[r²SCAN] orthorhombic ZnAu2O4 (Fddd): formation enthalpy = -0.50 eV atom⁻¹
[r²SCAN] orthorhombic Zr2Re7N14 (Cmcm): formation enthalpy = -0.49 eV atom⁻¹
[r²SCAN] cubic Be26PdS27 (F-43m): formation enthalpy = -1.15 eV atom⁻¹
[r2SCAN+rVV10] triclinic Ti15S28 (P-1): formation enthalpy = -1.55 eV atom⁻¹